First-principles data

crystal  symmetry  method  result
triclinic YMg2Co  P-1, #2  r2SCAN meta-GGA  second-order elastic constant C45 -4.3 GPa; second-order elastic constant C46 -0.4 GPa; second-order elastic constant C56 -2.6 GPa
monoclinic YFeSi2  P2_1/m, #11  r2SCAN meta-GGA  second-order elastic constant C46 -2.7 GPa